Crystal; Space group; System; Method; Lowest Ir–Nb antisite pair formation energy [eV]
B2Ir2Nb; #9; elements: Ir and Nb; r²SCAN; 2.13